r2SCAN predicts that cubic Sc4HO3 (space group Pm-3m) has a magnetization M of 0.14 Bohr magnetons per atom.